Relaxed structures from a DFT study of Zn on Al's site at the As core of the 90° Shockley partial in AlAs (F-43m)

They can include metastable forms and reference structures, such as a clean host or a free molecule. Learned potentials proposed many of the starting structures, and made any amorphous part.

The defect in the dipole's cell (Al287As288Zn, charge -3), relaxed in r2SCAN:
576
Lattice="19.6482 -19.728 0.0167 22.0094 19.728 -0.0284 0 0 16.0645" pbc="T T T"
As 10.993 -10.261 0.01
Al 20.303 -9.45 0.006
As 20.347 -6.989 0.009
As 27.234 -6.992 0.009
Al 22.67 -6.154 0.011
Al 29.544 -6.189 0.026
Al 8.611 -6.126 0.01
As 8.518 -3.668 0.013
As 15.857 -3.693 -0.001
As 22.805 -3.7 0.014
As 29.596 -3.737 0.023
Al 3.811 -2.861 0.001
Al 18.223 -2.872 0.012
Al 25.133 -2.838 0.016
As 18.592 -0.43 0.009
Al 1.091 0.415 0.01
Al 7.931 0.405 0.036
Al 20.925 0.412 0.015
As 21.205 2.869 0.007
Al 23.548 3.697 0.012
Al 16.69 3.752 0.004
As 30.656 6.136 0.007
As 16.756 6.193 0.006
As 23.643 6.165 0.004
Al 19.054 6.999 0.002
Al 25.978 6.981 0.009
Al 32.987 6.971 -0.011
As 12.151 9.426 -0.005
As 19.068 9.452 -0.001
As 26.001 9.452 -0.004
Al 14.465 10.195 0.005
Al 21.368 10.283 -0.009
Al 28.329 10.277 0.001
As 14.447 12.625 0.022
As 21.323 12.743 -0.019
As 28.3 12.747 -0.016
Al 23.629 13.57 -0.021
As 3.434 -0.414 0.067
Al 30.608 3.645 0.055
Al 31.921 -3.027 0.153
Al 13.973 0.613 0.255
As 32.478 -0.622 0.539
Al 11.649 0.607 1.361
As 34.782 -0.635 1.654
Al 12.193 -6.063 1.948
As 12.26 -3.578 1.856
As 10.966 2.933 1.921
As 16.961 -16.855 2.003
Al 19.27 -16.022 2.012
As 19.168 -13.561 2.011
As 26.063 -13.519 1.99
Al 14.465 -12.775 2.011
Al 21.479 -12.734 2.012
As 14.476 -10.286 2.007
As 21.457 -10.274 2.012
As 28.334 -10.268 2.001
Al 16.811 -9.453 2.014
Al 30.645 -9.499 2.016
Al 9.829 -9.405 2.025
Al 23.766 -9.433 2.014
As 30.632 -7.07 2.029
As 16.862 -6.982 2.021
As 23.808 -6.98 2.016
As 9.843 -6.908 2.015
Al 19.204 -6.16 2.02
Al 26.121 -6.145 2.018
As 5.031 -3.668 2.017
As 19.347 -3.698 2.029
As 26.238 -3.696 2.019
Al 35.139 -3.057 1.968
Al 21.698 -2.856 2.022
Al 14.705 -2.82 1.987
As 22.059 -0.411 2.021
As 28.851 -0.436 2.022
Al 4.64 0.426 2.05
Al 17.547 0.403 2.039
Al 24.453 0.398 1.976
Al 39.289 0.413 1.982
As 4.224 2.873 1.995
As 17.771 2.864 2.011
As 24.717 2.866 2.006
Al 34.151 3.559 1.993
Al 20.079 3.698 2.015
Al 27.099 3.66 2.001
Al 6.486 3.761 1.961
Al 13.233 3.795 1.972
As 27.145 6.148 2.015
As 34.145 6.072 1.984
As 13.295 6.23 2.006
As 20.182 6.16 2.009
Al 8.712 7.023 1.959
Al 15.606 6.984 2.013
Al 22.496 6.993 2.009
Al 29.49 6.953 2.032
As 15.613 9.425 2.023
As 29.516 9.448 2.008
As 22.524 9.46 2.001
Al 17.906 10.255 2.006
Al 24.841 10.29 2.001
As 17.863 12.707 2.001
As 24.81 12.757 1.99
Al 20.15 13.552 1.989
Al 27.131 13.594 1.994
As 20.031 16.008 1.974
Al 22.315 16.852 1.972
As 21.977 19.305 1.979
Al 32.946 -6.351 2.062
As 32.918 -3.954 2.141
Al 28.561 -2.863 2.055
Al 7.356 -2.79 2.053
As 15.269 -0.425 2.066
As 31.74 2.789 2.074
As 7.022 -0.34 2.176
Al 31.124 0.368 2.303
As 11.792 -0.39 3.675
Al 11.202 -2.762 3.925
As 38.052 -0.419 3.914
Al 35.539 0.317 3.867
Al 9.863 3.79 3.949
As 20.438 -16.85 4.015
Al 22.737 -16.018 4.022
As 15.659 -13.598 4.013
As 22.633 -13.559 4.018
Al 17.984 -12.757 4.017
Al 24.931 -12.723 4.014
As 10.991 -10.286 4.024
As 17.978 -10.289 4.017
As 24.901 -10.269 4.018
Al 20.302 -9.456 4.019
Al 13.312 -9.411 4.007
Al 27.205 -9.448 4.013
As 20.356 -6.995 4.021
As 27.222 -7.006 4.025
As 13.338 -6.917 3.988
Al 29.53 -6.213 4.041
Al 15.699 -6.128 4.025
Al 22.678 -6.148 4.023
Al 8.684 -6.01 4.026
As 36.265 -3.761 4.024
As 15.804 -3.661 4.037
As 22.823 -3.694 4.025
As 8.714 -3.491 4.032
Al 3.789 -2.871 4.014
Al 18.192 -2.857 4.027
Al 25.159 -2.849 4.037
As 3.439 -0.418 4.01
As 25.518 -0.409 4.033
Al 1.113 0.42 3.991
Al 14.09 0.388 4.039
Al 20.922 0.414 4.034
As 28.219 2.828 4.05
As 35.398 2.798 3.978
As 14.324 2.861 3.965
As 21.216 2.871 4.018
As 7.562 3.017 3.994
Al 16.625 3.681 4.009
Al 23.559 3.696 4.007
Al 37.737 3.652 3.973
As 16.725 6.14 4.018
As 9.857 6.234 3.959
As 23.654 6.169 4.011
Al 32.984 6.939 4.004
Al 12.155 7.022 4.007
Al 19.029 6.968 4.014
Al 25.986 6.999 4.012
As 19.055 9.426 4.009
As 12.149 9.455 4.014
As 26.023 9.477 4.006
Al 14.465 10.213 4.038
Al 21.356 10.268 4.007
Al 28.356 10.316 4.009
As 21.313 12.729 3.996
As 28.361 12.808 3.997
Al 16.708 13.516 4.012
Al 23.617 13.56 3.994
As 23.496 16.018 3.981
Al 18.858 16.873 3.966
As 29.57 -3.787 4.064
Al 31.848 -2.953 4.118
As 32.329 -0.615 4.085
As 18.574 -0.415 4.086
Al 27.923 0.341 4.137
Al 30.614 3.588 4.11
As 30.649 6.092 4.056
As 14.443 12.64 4.065
Al 8.046 0.617 4.268
Al 10.366 0.605 5.38
Al 39.267 0.401 5.912
As 10.978 2.938 5.935
As 16.94 -16.863 6.01
Al 19.257 -16.033 6.019
As 19.162 -13.568 6.025
As 26.064 -13.518 6.035
Al 14.486 -12.753 6.018
Al 21.475 -12.739 6.026
As 14.484 -10.272 6.01
As 21.452 -10.278 6.028
As 28.342 -10.266 6.018
Al 16.818 -9.452 6.021
Al 30.651 -9.48 6.038
Al 9.827 -9.413 6.029
Al 23.762 -9.435 6.023
As 16.869 -6.987 6.019
As 23.804 -6.981 6.032
As 30.646 -7.049 6.049
As 9.841 -6.915 6.029
Al 19.207 -6.165 6.025
Al 26.119 -6.15 6.033
Al 12.189 -6.067 6.016
As 5.008 -3.7 6.012
As 19.345 -3.708 6.023
As 26.242 -3.704 6.048
As 12.249 -3.577 6.019
Al 21.69 -2.867 6.025
Al 35.124 -2.906 6.032
Al 7.321 -2.808 6.022
As 34.859 -0.461 6.044
As 22.032 -0.421 6.031
Al 24.366 0.42 6.013
As 4.216 2.879 6.018
As 17.747 2.859 6.022
As 24.684 2.88 6.029
Al 34.22 3.619 6.024
Al 13.267 3.726 5.981
Al 20.068 3.685 6.019
Al 27.05 3.692 6.03
Al 6.487 3.762 6.027
As 34.176 6.112 6.011
As 13.291 6.178 6
As 20.175 6.151 6.021
As 27.13 6.167 6.027
Al 8.717 7.019 5.979
Al 15.596 6.967 6.026
Al 22.492 6.981 6.016
Al 29.478 6.965 6.043
As 15.612 9.411 6.04
As 22.52 9.448 6.012
As 29.51 9.455 6.021
Al 17.908 10.241 6.016
Al 24.837 10.276 6.012
As 17.872 12.69 6.006
As 24.8 12.74 6
Al 20.152 13.557 5.999
Al 27.12 13.571 5.998
As 20.032 16.018 5.974
Al 22.317 16.86 5.984
As 21.994 19.318 5.966
Al 32.944 -6.266 6.084
As 32.909 -3.84 6.134
Al 14.665 -2.799 6.063
Al 28.548 -2.807 6.059
As 29.142 -0.453 6.098
As 6.75 -0.408 6.097
Al 4.476 0.416 6.054
Al 17.378 0.411 6.077
As 31.89 2.753 6.126
As 14.988 -0.352 6.187
Al 32.403 0.297 6.283
As 10.222 -0.405 7.678
Al 10.838 -2.787 7.932
Al 27.803 0.368 7.913
Al 36.005 0.401 7.944
Al 9.882 3.771 7.95
As 20.427 -16.854 8.029
Al 22.725 -16.022 8.036
As 15.676 -13.559 8.031
As 22.63 -13.56 8.034
Al 17.999 -12.737 8.034
Al 24.92 -12.694 8.029
As 10.983 -10.282 8.041
As 17.978 -10.272 8.035
As 24.898 -10.247 8.033
Al 13.317 -9.441 8.022
Al 20.302 -9.449 8.035
Al 27.21 -9.444 8.027
As 13.365 -6.963 8.002
As 20.344 -6.989 8.039
As 27.23 -6.998 8.041
Al 15.717 -6.155 8.029
Al 22.667 -6.155 8.038
Al 8.611 -6.128 8.039
As 36.288 -3.803 8.004
As 8.518 -3.669 8.042
As 15.852 -3.698 8.027
As 22.79 -3.699 8.043
Al 3.813 -2.861 8.029
Al 18.217 -2.876 8.036
Al 25.117 -2.855 8.031
As 18.58 -0.433 8.031
As 25.435 -0.41 8.036
As 38.305 -0.438 7.994
Al 1.1 0.416 8.03
Al 20.906 0.415 8.025
As 28.19 2.836 8.039
As 35.47 2.833 8.03
As 7.627 2.881 8.007
As 21.198 2.87 8.034
As 14.403 3.011 8.016
Al 16.691 3.75 8.033
Al 23.536 3.701 8.034
Al 37.782 3.703 8.004
As 30.639 6.083 8.048
As 9.854 6.214 7.981
As 16.757 6.191 8.035
As 23.638 6.167 8.032
Al 32.971 6.944 8.015
Al 12.161 6.988 8.008
Al 19.055 6.997 8.03
Al 25.971 6.983 8.036
As 12.155 9.424 8.015
As 19.069 9.449 8.027
As 25.999 9.453 8.025
Al 14.459 10.219 8.045
Al 21.369 10.28 8.02
Al 28.329 10.273 8.029
As 21.324 12.741 8.007
As 28.3 12.743 8.014
Al 16.721 13.486 8.014
Al 23.629 13.57 8.007
As 23.513 16.029 7.992
Al 18.886 16.826 7.999
Al 29.54 -6.207 8.056
As 29.591 -3.763 8.065
As 3.441 -0.414 8.094
Al 7.931 0.405 8.064
Al 30.593 3.575 8.084
As 14.434 12.659 8.074
Al 31.902 -3.036 8.208
Al 13.974 0.612 8.283
As 32.397 -0.627 8.67
Al 11.65 0.606 9.391
As 34.715 -0.617 9.758
As 12.258 -3.58 9.887
As 16.979 -16.844 10.031
Al 19.286 -16.015 10.04
As 19.173 -13.556 10.04
As 26.064 -13.523 10.021
Al 14.465 -12.772 10.04
Al 21.483 -12.734 10.042
As 14.472 -10.285 10.038
As 21.453 -10.275 10.042
As 28.337 -10.275 10.03
Al 16.809 -9.454 10.044
Al 30.655 -9.522 10.04
Al 23.761 -9.44 10.044
As 30.646 -7.097 10.047
As 23.793 -6.988 10.046
As 9.841 -6.91 10.045
Al 19.197 -6.163 10.049
Al 26.106 -6.168 10.045
Al 12.191 -6.066 9.979
As 5.033 -3.668 10.046
As 26.194 -3.715 10.046
Al 35.144 -3.036 10.013
Al 14.704 -2.822 10.018
As 28.761 -0.457 9.992
Al 24.325 0.43 10.038
Al 39.357 0.432 9.999
As 4.224 2.872 10.024
As 10.966 2.933 9.952
As 17.77 2.86 10.041
Al 34.173 3.571 10.025
Al 20.076 3.696 10.047
Al 6.486 3.758 9.991
Al 13.235 3.793 10.003
As 34.137 6.077 10.02
As 13.295 6.228 10.036
As 20.181 6.158 10.04
As 27.132 6.155 10.047
Al 8.714 7.016 9.989
Al 15.607 6.981 10.042
Al 22.493 6.992 10.041
As 15.616 9.422 10.049
As 29.513 9.441 10.038
As 22.524 9.458 10.031
Al 17.911 10.246 10.037
Al 24.84 10.292 10.03
As 17.874 12.697 10.03
As 24.811 12.758 10.019
Al 20.161 13.543 10.02
Al 27.132 13.595 10.023
As 20.051 15.999 10.004
Al 22.332 16.847 10.004
As 22.021 19.303 10.015
Al 9.825 -9.409 10.053
As 16.856 -6.983 10.051
Al 32.94 -6.315 10.125
As 19.329 -3.702 10.059
Al 21.674 -2.862 10.051
Al 28.509 -2.916 10.058
Al 7.358 -2.79 10.083
As 15.266 -0.426 10.096
As 21.979 -0.411 10.058
Al 4.646 0.426 10.078
Al 17.544 0.4 10.069
As 31.744 2.763 10.143
As 24.679 2.882 10.05
Al 27.056 3.676 10.055
Al 29.484 6.945 10.06
As 32.899 -3.89 10.238
As 7.026 -0.341 10.206
Al 31.025 0.379 10.42
As 11.793 -0.389 11.707
Al 35.739 0.405 11.848
As 38.134 -0.423 11.927
As 20.443 -16.85 12.048
As 15.674 -13.57 12.043
Al 17.999 -12.744 12.047
Al 24.927 -12.737 12.046
As 17.98 -10.28 12.048
As 24.886 -10.288 12.049
Al 27.191 -9.486 12.043
Al 13.312 -9.408 12.039
As 13.337 -6.914 12.021
As 29.486 -3.924 12.046
As 36.289 -3.776 12.041
Al 3.798 -2.872 12.047
Al 11.203 -2.761 11.957
As 3.457 -0.419 12.046
Al 1.139 0.424 12.028
Al 27.73 0.377 12.016
As 14.323 2.86 11.999
As 35.448 2.852 12.008
As 7.561 3.015 12.027
Al 16.626 3.675 12.041
Al 37.784 3.692 12.001
Al 9.863 3.787 11.981
As 16.726 6.133 12.046
As 9.856 6.231 11.992
As 23.648 6.177 12.049
Al 12.156 7.015 12.041
Al 19.031 6.962 12.048
Al 25.978 7.009 12.048
Al 32.98 6.952 12.036
As 12.151 9.448 12.049
As 19.059 9.419 12.041
As 26.02 9.485 12.037
Al 21.36 10.262 12.04
Al 28.354 10.32 12.037
As 21.322 12.723 12.028
As 28.361 12.811 12.026
Al 16.724 13.498 12.04
Al 23.624 13.557 12.027
As 23.506 16.015 12.014
Al 18.882 16.85 11.994
Al 22.741 -16.022 12.054
As 22.629 -13.566 12.05
As 10.988 -10.278 12.056
Al 20.303 -9.454 12.05
As 27.187 -7.052 12.053
As 20.347 -6.995 12.053
Al 29.505 -6.331 12.054
Al 22.667 -6.156 12.054
Al 15.698 -6.127 12.058
Al 8.685 -6.008 12.057
As 15.8 -3.661 12.071
As 22.791 -3.701 12.057
As 8.715 -3.49 12.064
Al 18.187 -2.859 12.065
Al 25.117 -2.867 12.06
As 18.555 -0.416 12.127
As 25.396 -0.415 12.058
Al 14.092 0.387 12.073
Al 20.893 0.419 12.09
As 28.201 2.832 12.08
As 21.205 2.873 12.058
Al 30.61 3.604 12.15
Al 23.542 3.706 12.063
As 30.642 6.102 12.092
Al 14.469 10.199 12.065
As 14.455 12.628 12.092
Al 31.708 -3.056 12.231
Al 8.045 0.616 12.301
As 31.191 -0.648 12.718
Al 10.366 0.604 13.413
As 28.968 -0.578 13.88
As 34.847 -0.484 13.882
As 16.953 -16.855 14.042
As 14.491 -10.256 14.044
Al 12.19 -6.063 14.05
As 5.01 -3.7 14.049
Al 28.492 -2.978 14.038
Al 35.127 -2.946 14.028
Al 39.301 0.416 13.953
As 10.977 2.937 13.969
Al 13.266 3.725 14.015
As 13.289 6.176 14.037
As 34.192 6.155 14.04
Al 8.715 7.013 14.013
As 22.52 9.449 14.05
Al 17.912 10.232 14.047
Al 24.838 10.277 14.048
As 17.883 12.681 14.036
As 24.802 12.741 14.036
Al 20.161 13.551 14.031
Al 27.121 13.571 14.032
As 20.045 16.013 14.006
Al 22.329 16.857 14.017
As 22.012 19.316 13.995
Al 19.27 -16.028 14.054
As 19.163 -13.566 14.058
As 26.062 -13.522 14.069
Al 14.504 -12.731 14.053
Al 21.476 -12.742 14.06
As 21.447 -10.282 14.061
As 28.339 -10.273 14.053
Al 30.65 -9.495 14.076
Al 9.828 -9.404 14.063
Al 16.825 -9.444 14.056
Al 23.755 -9.448 14.056
As 30.641 -7.064 14.086
As 16.871 -6.981 14.053
As 23.785 -6.997 14.063
As 9.842 -6.908 14.062
Al 32.948 -6.305 14.107
Al 19.209 -6.162 14.061
Al 26.099 -6.188 14.064
As 19.344 -3.706 14.061
As 26.179 -3.744 14.072
As 12.249 -3.574 14.053
Al 21.688 -2.865 14.071
Al 7.322 -2.808 14.057
Al 14.666 -2.798 14.099
As 6.752 -0.408 14.134
As 22.026 -0.419 14.075
Al 4.479 0.416 14.094
Al 17.376 0.412 14.124
Al 24.361 0.42 14.098
As 4.214 2.878 14.054
As 17.744 2.859 14.059
As 24.688 2.881 14.068
Al 20.065 3.686 14.063
Al 27.054 3.701 14.083
Al 34.258 3.68 14.053
Al 6.486 3.759 14.061
As 20.175 6.151 14.059
As 27.128 6.178 14.053
Al 15.598 6.956 14.055
Al 22.491 6.984 14.058
Al 29.472 6.986 14.076
As 15.617 9.397 14.065
As 29.509 9.471 14.051
As 32.915 -3.875 14.159
As 14.986 -0.351 14.225
As 31.935 2.824 14.158
Al 32.605 0.424 14.375
As 10.222 -0.405 15.713
Al 35.964 0.387 15.858
As 13.371 -6.954 16.037
As 36.289 -3.805 16.014
Al 10.838 -2.786 15.966
As 25.569 -0.427 16.016
As 38.275 -0.436 15.989
Zn 27.939 0.452 16.045
As 35.464 2.825 16.044
As 7.626 2.881 16.042
As 28.252 2.877 16.041
Al 37.78 3.695 16.037
Al 9.881 3.771 15.984
As 9.851 6.213 16.017
Al 12.158 6.989 16.046
Al 16.723 13.48 16.036
As 23.511 16.029 16.031
Al 18.885 16.828 16.017
As 20.425 -16.854 16.068
Al 22.724 -16.022 16.073
As 15.675 -13.564 16.065
As 22.63 -13.559 16.07
Al 17.999 -12.739 16.069
Al 24.919 -12.693 16.063
As 17.979 -10.273 16.069
As 24.899 -10.246 16.066
Al 13.326 -9.43 16.058
Al 27.211 -9.44 16.06
Al 15.722 -6.15 16.065
As 14.402 3.012 16.051
